bare (110) face of tungsten, reaction MoO2(acac)2 → MoO(acac)2* + O* (MoO2(acac)2 = bis(acetylacetonato)dioxomolybdenum) at a full inhibitor layer of butanethiol (bound by BuSH → C4H9S* + ½ H2; 6.1 per nm²), less one molecule per cell,, cell footprint 1.48 nm² by r2SCAN+rVV10 (remark: the inhibitors move aside, over an unknown barrier; the reference layer relaxed to a lower form) → atoms-in-molecules (AIM) charge of the reacting W atom at the transition state 0.32 e, atoms-in-molecules (AIM) charge of the reacting Mo atom at the transition state 1.59 e, atoms-in-molecules (AIM) charge of the reacting O atom at the transition state -1.17 e